First-principles data

SOGGA run on ordered CdSnP₀.₅Sb₁.₅ (space group C2), +1.2% (001) biaxial strain finished: strain energy = 1.833 meV/atom, direction-averaged in-plane stress σ_ip (positive for tension) = 0.808 GPa
GFN1-xTB (tight binding) run on SnPb₄Se₅ (space group R-3m), +2.4% [1-100] uniaxial strain, lateral dimensions fixed finished: strain energy = 7.140 meV/atom, applied uniaxial stress (σ > 0 for tension) = 3.684 GPa
SevenNet-0 (machine-learned potential) run on Nb3MoCu2Al6 (space group P3m1), +1.5% shear strain between [11-20] and [0001] finished: strain energy = 0.415 meV/atom, shear stress σ_s = 0.594 GPa
r2SCAN meta-GGA run on PbSn2Se3 (space group Immm), +1.5% biaxial strain in the (001) plane finished: strain energy = 3.583 meV/atom, direction-averaged in-plane stress σ_ip (positive for tension) = 1.315 GPa
PET-OMAD-S (machine-learned potential) run on TiNb₁₅ (space group Pm-3m), +2.4% (110) biaxial strain finished: strain energy = 5.898 meV/atom, direction-averaged in-plane stress σ_ip (positive for tension) = 2.338 GPa
TPSS run on MgPdAu₆ (space group I4/mmm), -2.4% (001) biaxial strain (remark: doubtful) finished: strain energy = 7.928 meV/atom
MACE-MPA-0 (machine-learned potential) run on In₂Si₂O₇ (space group C2/m), [001] axis strained uniaxially by +1% finished: strain energy = 0.490 meV/atom, applied uniaxial stress (σ > 0 for tension) = 1.277 GPa
SevenNet-l3i5 (machine-learned potential) run on Na₃Sc₃Ga₂N₆ (space group P-6), (0001) biaxial strain, ε_∥ = +1.6%, ε_⊥ = 0 finished: strain energy = 3.220 meV/atom, direction-averaged in-plane stress σ_ip (positive for tension) = 2.266 GPa